DFT results

- gas-phase DEA reaction FeI(CO)2 + e⁻ → Fe(CO)2 + I⁻: B2GP-PLYP-D3(BJ)//ωB97X-D3(BJ) (remark: not checked against measurements; spin-contaminated) minimum energy thermochemically required for the reaction at 0 K -0.47 eV
- gas-phase ligand exchange Pt(acac)2 + AlH(CH3)2 → PtH(acac) + Al(acac)(CH3)2, acac: acetylacetonate: ωB97M-V//ωB97X-D3(BJ) (remark: not checked against measurements) reaction enthalpy ΔHr (298 K) -102.6 kJ mol⁻¹, ΔG_rxn (100 °C, 1 bar) -118.8 kJ mol⁻¹, ΔG_rxn (200 °C, 1 bar) -123.5 kJ mol⁻¹, ΔG_rxn (300 °C, 1 bar) -128.3 kJ mol⁻¹, ΔG_rxn (400 °C, 1 bar) -133.1 kJ mol⁻¹
- BaTiO3 (perovskite), (110) thin film at a biaxial misfit strain of -2%, Amm2 symmetry, a ≤ b in pseudocubic notation: DFT (LDA) (remark: the same calculation in PBEsol on the r2SCAN+rVV10 structure missed its lab check) ε∞,aa 6.29, ion-clamped dielectric constant along b 6.29, c-axis electronic dielectric constant 6.60
- α-cristobalite SiO2 (101) with silanol number αOH = 4.9 nm⁻² (single silanols), N atom (in C9H22N3, which has no bond to the surface; bonded to H and 2 C) of reacted N,N'-diisopropyl-N'',N''-dimethylguanidine (turned into C9H22N3 (with H from the slab, with no bond to the surface)), surface coverage 0.61 nm⁻²: r²SCAN ΔSCF on r²SCAN+rVV10 geometries (remark: its lab check passed, but had no case like this; other products may be lower) N 1s XPS binding energy referred to the vacuum level of the surface before adsorption and calibrated to a single measured peak 405.91 eV
- B2 ScCu [Pm-3m, #221], (001) single crystal, in-plane transport perpendicular to [100], fully diffuse surface scattering (p = 0): r²SCAN + a Boltzmann size-effect model (remark: not checked against measurements; its bulk resistivity comes from a calculation that missed its lab check) resistivity of a 5 nm wide square wire at 295 K 33.1 μΩ cm, resistivity of a 10 nm wide square wire at 295 K 27.7 μΩ cm, resistivity of a 20 nm wide square wire at 295 K 25.1 μΩ cm
- a (001) superlattice of rutile TiO2 and SiO2, 2 and 2 cation planes in turn, stress-free, space group P-421m, the ideal rutile cell's axes a ≤ b: r²SCAN+rVV10 (remark: not checked against measurements) a-axis lattice constant 4.359 Å, cell length b 4.359 Å, unit-cell dimension c 2.843 Å, unit-cell volume per formula unit (V/Z) 27.01 Å3
- gaseous BH3(NHMe2)⁺, doublet, cation of: (dimethylamine)trihydridoboron: ωB97X-D3(BJ) zero-point energy correction 3.401 eV
- V_O in amorphous In-Ga-Zn-O (In:Ga:Zn = 3:2:1 at. ratio), 174-atom supercell, sample 8: HSE06 + transition-state theory with r²SCAN prefactors (remark: a learned potential made the glass; not checked against measurements) log₁₀ D_eff (cm² s⁻¹) at 100 °C, accounting for trapping in charge state 0, with the Fermi level at the conduction-band minimum -20.7, log₁₀ D_eff (cm² s⁻¹) at 200 °C, accounting for trapping in charge state 0, with the Fermi level at the conduction-band minimum -16.7, log₁₀ D_eff (cm² s⁻¹) at 300 °C, accounting for trapping in charge state 0, with the Fermi level at the conduction-band minimum -14.1, log₁₀ D_eff (cm² s⁻¹) at 400 °C, accounting for trapping in charge state 0, with the Fermi level at the conduction-band minimum -12.2
- clean Ru(0001) surface, (ethylcyclopentadienyl)(pyrrolyl)ruthenium adsorbed on a full inhibitor layer of bis(dimethylamino)dimethylsilane (bound by SiMe2(NMe2)2 → SiC6H17N2* + ½ H2; 1.9 per nm²), less one molecule per cell,, A = 1.57 nm² per cell: transition-state theory on r²SCAN+rVV10 (remark: not checked against measurements; with estimated vibrations) Arrhenius parameter Ea of molecular desorption at 250 °C 1.59 eV, log₁₀ of the Arrhenius prefactor for desorption of the intact molecule, in s⁻¹, at 250 °C 18.1, log10 k_des (k_des in s⁻¹) for desorption of the intact molecule at 150 °C -0.8, log10 k_des (k_des in s⁻¹) for desorption of the intact molecule at 250 °C 2.8, log10 k_des (k_des in s⁻¹) for desorption of the intact molecule at 350 °C 5.2
- PF3 adsorbed on the Mo(110) surface precovered with 4.6 × 10^14 N atoms/cm², in-plane cell area 1.75 nm²: r²SCAN+rVV10//rev-vdW-DF2 (remark: the same calculation in rev-vdW-DF2 missed its lab check on clean surfaces; the search may have missed a lower arrangement of the layer) adsorption energy ΔE_ads (exothermic negative) -1.93 eV
- InGaZnO4 quenched into the amorphous state at 270 K ps⁻¹, Zn atom (bonded to 4 O at 1.88 to 2.13 Å), quenched sample no. 4, free of defects: DFT (r2SCAN) (remark: such values missed their lab check; a learned potential made the glass) C_Q (e²qQ/h) of ⁶⁷Zn -24.4 MHz, η (EFG) 0.66
- HF adsorbed on Cu(111): rev-vdW-DF2 adsorption-induced change in zero-point energy 0.01 eV, Bader net charge Q_ads -0.08 e, work-function difference between the surface with and without the adsorbate, one adsorbate per 0.9 nm² 0.70 eV, highest harmonic vibrational frequency of the adsorbate 3587 cm-1
- amorphous oxide of Ga and Zn in the atomic ratio 1:5, O atom (bonded to 1 Ga and 2 Zn; 3.98 Å from the defect) at interstitial H (charge +1; as a hydroxyl; nearest metals Zn at 2.6 Å, Zn at 2.7 Å, Zn at 2.8 Å, Zn at 3.0 Å and Zn at 3.0 Å): HSE06 on r²SCAN geometries (remark: such values missed their lab check; a learned potential made the glass; includes a lasting rearrangement of the glass) ¹⁷O C_Q 4.87 MHz
- 4H-SiC, boron-on-silicon substitution (B(Si)), 4H polytype, Si(h) site, q = -1, no phonon-carrier scattering, defect concentration 1×10²⁰ cm⁻³: r²SCAN + T-matrix and Boltzmann transport (remark: this method missed its lab check on dopants that give free carriers; the defect's scattering is probably a little low) mean phonon relaxation rate due to defect scattering at 2 THz 0.034 ns⁻¹, mean phonon relaxation rate due to defect scattering at 3 THz 0.16 ns⁻¹, mean phonon relaxation rate due to defect scattering at 4 THz 0.49 ns⁻¹, mean phonon relaxation rate due to defect scattering at 6 THz 2.4 ns⁻¹, mean phonon relaxation rate due to defect scattering at 8 THz 11 ns⁻¹, mean phonon relaxation rate due to defect scattering at 12 THz 75 ns⁻¹
- one Ni atom on free-standing monolayer 1T-TiS2 with two S vacancies, one in each face and as close as they can be, at its deepest site: r²SCAN+rVV10 distance from the sheet's mid-plane 1.30 Å, Bader effective charge of Ni, positive for electron loss 0.16 e, nearest-neighbour Ni–S distance 2.07 Å, nearest-neighbour Ni–Ti distance 2.52 Å
- Sc-doped rocksalt AlN with 4.17% of the cation sites substituted, zero stress, one Al46Sc2N48 special quasirandom structure (SQS): DFT (r2SCAN) (remark: the same calculation in r2SCAN+rVV10 missed its lab check) relative energy (wurtzite phase = 0) 320.0 meV per formula unit
- gas-phase ion-pair formation e⁻ + GaMe2(CH2SiMe3) → GaMe2⁺ + CH2SiMe3⁻ + e⁻: B2GP-PLYP-D3(BJ)//ωB97X-D3(BJ) (remark: not checked against measurements) minimum energy thermochemically required for the reaction at 0 K 8.40 eV
- H loss from adsorbed cyclo[CCCHCHCH] to give adsorbed cyclo[CCCCHCH] and adsorbed H on Sc/Si-terminated ScSi(010) (axes ordered c < a < b): harmonic transition-state theory on rev-vdW-DF2 (remark: this method missed its lab check on barriers; the barrier may be too low, as DFT didn't follow the whole path) log₁₀ of the forward rate constant kf (s⁻¹) at 200 °C -0.9, log₁₀ of the forward rate constant kf (s⁻¹) at 300 °C 1.5, log₁₀ of the forward rate constant kf (s⁻¹) at 400 °C 3.1, 300 °C reverse rate constant per site at unit coverages, log10(k/s⁻¹) 2.8
- isolated slab with 8 metal-atom layers built from bulk ferroelectric Pca21 HfO2 in the (110) orientation, polar along c, each face carrying 5 H2O per 36 Å² surface cell: r²SCAN+rVV10 (remark: not checked against measurements; some molecules are loosely bound and turn easily; sensitive to the arrangement of H) distance between cation planes 7 and 8, counting from the side with the higher vacuum potential 1.602 Å
- bare Si(100), with buckled dimers (p(2×2)) versus amorphous Si3N4 with 4.3 NH2 and 4.3 NH per nm², initial uptake of methylsilane with no inhibitor, at 10 Pa precursor: transition-state theory on optB88-vdW//r²SCAN+rVV10 (no better than guessing on published processes) (remark: r2SCAN+rVV10 missed its lab check on sticking probabilities; first steps on ideal surfaces, not a film's selectivity; one patch of a glass that a learned potential made; the limits are for a further step that takes 1 s or no time; the slab has a lower form; this approach missed its lab check on selectivity; uptake on bare Si may be too low) lower-limit uptake-rate ratio of bare silicon to Si3N4 at 600 °C (log10 scale) 7.1, upper limit at 600 °C of log10(uptake rate on bare Si / uptake rate on Si3N4) 8.3
- reaction [Co(HSO4)(H2O)5]⁺(aq) ⇌ [Co(SO4)(H2O)5](aq) + H⁺(aq), ligand, in any protonation state: sulfate: ωB97M-V/SMD//B3LYP-D4 with 12 explicit outer waters (remark: this method missed its lab check; the method's mean absolute error on like measurements is 1.6 log units) pKa value at 25 °C -2.9, ΔrG° at 25 °C -16.3 kJ mol⁻¹
- O vacancy with 2 added H atoms near the amorphous Al2O3/amorphous InGa3Zn2O8 interface, 2.6 Å from interface 1 on the amorphous InGa3Zn2O8 side: DFT (r2SCAN) (remark: one site in one model; includes a wider rearrangement of the stack; a lower structure may be missing; the passivant doesn't stay bonded at the defect; an unsure charge correction; its depth differs with its charge; not checked against measurements) energy change on passivation, atoms exchanged with H2 molecules, Fermi level at midgap of amorphous InGa3Zn2O8 (negative if exothermic) -2.55 eV
- F-terminated amorphous Al2O3 (7.2 F nm⁻²), surface Al atom (bonded to F and 3 O, and to Cl of the adsorbate; 3.5 Å below the adsorbate-free surface's top heavy atom) beside intact adsorbed TaCl5, surface coverage 0.90 nm⁻²: HSE06 ΔSCF on r²SCAN+rVV10 geometries (remark: its lab check passed, but had no case like this; one small patch, and a learned potential made the glass; the surface is metastable, as it has a lower form; a bond of the surface opens) Al 2p3/2 binding energy shift relative to the substrate peak 0.25 eV
- gas-phase reaction SnCl2(OH)2 → SnCl2(OH) + OH: a collision-limit estimate on ωB97M-V//PBE0-D3(BJ) (remark: not checked against measurements) log10 of an upper bound on the high-pressure rate constant in s⁻¹ at 200 °C -21.3, log10 of an upper bound on the high-pressure rate constant in s⁻¹ at 300 °C -14.4, log10 of an upper bound on the high-pressure rate constant in s⁻¹ at 400 °C -9.6
- amorphous phase of GeO2, reaction Ge-O + H2 → Ge-H + H-O of one molecule with one Ge-O bond, avg. over 3 typical bond sites: rev-vdW-DF2 on r²SCAN+rVV10 geometries (remark: barely checked against measurements; a learned potential made the glass; probably about 0.2 eV too low, to judge by coupled cluster on molecules; reducing the cations instead may be far more favourable) energy of the activated complex relative to the free gas and the bare glass 1.98 eV, E_act with respect to the molecule's most favorable state next to the bond 2.05 eV
- gas-phase reaction BiMe2(nPr) → BiMe2 + nPr: a collision-limit estimate on PBE0-D3(BJ) (remark: not checked against measurements) log10 of an upper bound on the high-pressure rate constant in s⁻¹ at 200 °C -2.3, log10 of an upper bound on the high-pressure rate constant in s⁻¹ at 300 °C 1.5, log10 of an upper bound on the high-pressure rate constant in s⁻¹ at 400 °C 4.2
- initially clean NiAl(110) after adsorption of 4.3 F atoms per nm², surface area of 0.92 nm² per cell: r²SCAN+rVV10 (remark: a rebuilt layer, which a real surface needn't reach; from a provisional projection) ICOHP_avg,before of retained Ni–Al back bonds for surface Ni that ends up bonded to 1 added F -1.56 eV, mean ICOHP of the intact Ni–Al back bonds after modification, for surface Ni bonded to 1 added F -1.43 eV
- SiCl2N(C(CH3)(NCH(CH3)2))(CH(CH3)2)* → iPr-amd* + SiCl2* on the Co/Si-terminated CoSi2(110) surface, iPr-amd: N,N'-diisopropylacetamidinate: rev-vdW-DF2 (remark: not checked against measurements) reaction energy with each species adsorbed separately -0.36 eV
- Nb(110) slab with a single Pt-for-Nb substitution at 2.2 Å depth: r²SCAN+rVV10 on rescaled rev-vdW-DF2 geometries (remark: the same calculation in rev-vdW-DF2 missed its lab check on pure metals) substitutional energy of Pt at the Nb site (μ_Pt and μ_Nb from the pure solids) -1.50 eV, energy change on moving the impurity to this site from an equivalent site 4.6 Å below the surface 0.61 eV
- transition state in the aqueous cleavage of the Zn-O bond of Zn(OH)(H2O)2-OZn(OH)(H2O)2 (a cluster model of an oxide of In, Ga, Zn or Sn, such as IGZO or ITO) by acid hydrolysis with H3O⁺, 3 further explicit waters, etchant at 1 mol/L, hydrolysis; at this point: Zn-O breaks: B3LYP-D4/C-PCM interatomic distance r(Zn-O) for the bond to the departing group 2.994 Å, imaginary frequency (absolute value) 86 cm-1
- antipolar orthorhombic (Pbca) HfO2 with Ca on 3.12% of the cation sites and compensating vacancies on 1.56% of the O sites, clamped to the polar phase's (001) plane at +2% biaxial strain, in its own lowest orientation, one quasi-random Hf31CaO63 cell: DFT (LDA) (remark: not checked against measurements) smallest of the three pseudocubic lattice parameters 4.881 Å, intermediate-length cell edge in the pseudocubic setting 5.080 Å, length of the longest pseudocubic cell edge 5.289 Å
- transition state of the gas-phase reaction HfCpCl3 + Si(OH)(OSiH3)3 → Hf(OSi(OSiH3)3)CpCl2 + HCl, singlet path; second reactant: a molecular model of a lone silanol; surface modeled: silica: ωB97X-D3(BJ) length of the breaking Hf–Cl bond 2.84 Å, MBO of the breaking Hf–Cl bond 0.43, length of the breaking H–O bond 1.43 Å, MBO of the breaking H–O bond 0.17, r(Hf–O) for the bond being formed 2.05 Å, MBO(Hf···O) for the bond being formed 0.72